Calculated properties

Crystal & Space group & Method & Remark & E_form [eV/atom] \\
\hline
W₂MoTaS₈ & P6̄m2 & DFT-LDA & doubtful: it includes the strain energy of another functional's geometry & -1.1 \\
InBSbAs & P3m1 & DFT (PBE) & doubtful: it includes the strain energy of another functional's geometry & 0.2 \\
TaMoSSe₃ & P3m1 & DFT (PBE) & doubtful: it includes the strain energy of another functional's geometry & -0.8 \\
TiWGe₂Si₂ & C2 & r2SCAN meta-GGA & doubtful: it includes the strain energy of another functional's geometry & -0.2 \\
antiperovskite Ca₃GeN & - & SevenNet-0 (machine-learned potential) & - & -0.8 \\
HfZrN₂ & P4/mmm & DFT (PBE) & - & -2.0 \\
La₄Y₂O₉ & R3 & MACE-MPA-0 (machine-learned potential) & - & -3.6 \\
K₄BiAsO₅ & Amm2 & DFT (PBE) & - & -1.3 \\